Simulation summary

Compound  System  Theory  Remark  QCC C_Q for Zn-67 [MHz]
low-density amorphous InGaZnO₄ (4.75 g/cm³)  Zn atom (bonded to 4 O at 1.92 to 2.15 Å), sample 7, generated by quenching, no defect introduced  r2SCAN with semicore states  such values missed their lab check; a learned potential made the glass  27.4